SrAgIrGe2 (I-4m2) was studied in PET-OMat-S (machine-learned potential), where its Voigt–Reuss–Hill shear modulus equals 30.28 GPa, its modulus of elasticity (Hill average) equals 79.90 GPa, its C11 equals 123.9 GPa, its C12 equals 40.52 GPa, its C13 equals 57.11 GPa and its C33 equals 105.9 GPa.

BiGaO3 (Cm) (+2% biaxial strain in the (001) plane, other dimensions held) was studied in r2SCAN, where its ΔE vs. the undeformed cell equals 7.903 meV per atom and its average in-plane stress (tensile positive) equals 4.926 GPa.

Within MACE-MPA-0 (machine-learned potential), CuAu-type copper indium sulfide (+3% biaxial strain in the (100) plane, other dimensions held) is found to have a ΔE vs. the undeformed cell of 16.54 meV per atom and an average in-plane stress (tensile positive) of 3.786 GPa.

CuAgHgSnS4 (I-4) was studied in HSE06, where its atomic volume equals 23.1 Å3/atom.

Within HSE06, Nb2GaC MAX phase (P63/mmc) (+2.4% biaxial strain in the (11-20) plane) is found to have an electronic DOS in a window of about ±0.2 eV centered on the Fermi energy of 0.350 states/eV per atom, a ΔE vs. the undeformed cell of 20.23 meV per atom and an average in-plane stress (tensile positive) of 8.840 GPa.

Within WC, MnGa2 (P4/mmm) is found to have a computed band-gap energy of 0.00 eV.

YPb2BiO6 (C2/m) was studied in SevenNet-0 (machine-learned potential) (remark: without LO-TO splitting), where its highest-frequency Γ mode without LO–TO splitting equals 637 cm⁻¹.

Within PBEsol, Sc2ZnAl3 (R-3m) (-0.75% biaxial strain in the (0001) plane) is found to have an electronic DOS in a window of about ±0.2 eV centered on the Fermi energy of 0.713 states/eV per atom, a ΔE vs. the undeformed cell of 1.318 meV per atom and an average in-plane stress (tensile positive) of -1.678 GPa.

Within r2SCAN, Hf4N2AsSb (P-6m2) is found to have a basal-plane ρe-ph at 300 K of 42.05 micro-ohm cm, a c-axis electron-phonon resistivity at 300 K of 46.79 micro-ohm cm, a λep of 0.506 and an electron mean free path (EMFP) at 300 K of 6.199 nm.

Within PBEsol, rhombohedral potassium niobate (R3m) (-0.75% uniaxial strain along [1-100]) is found to have a ΔE vs. the undeformed cell of 0.311 meV per atom and a tension-positive uniaxial stress of -0.940 GPa.

Within HSE06, LiCdN (R3m) is found to have a computed band-gap energy of 0.00 eV.

SrAu2GaSn (Imm2) was studied in HSE06, where its computed band-gap energy equals 0.00 eV.

CdHg3Se2STe (Cm) was studied in vdW-DF3-opt1, where its atomic volume equals 29.7 Å3/atom.

FrRuF6 (R-3) was studied in HISS, where its magnetic moment per atom equals 0.38 μB/atom.

Within evGW@r2SCAN, SiGe3Cl8 (Pm) is found to have a computed band-gap energy of 4.11 eV.

Au2AsPSe8 (P1) was studied in rVV10, where its lattice parameter along the a axis equals 6.001 Å, its unit-cell edge length b equals 7.396 Å, its lattice parameter c equals 8.130 Å, its calculated density equals 5.403 g/cm^3 and its average nearest-neighbor distance equals 2.362 Å.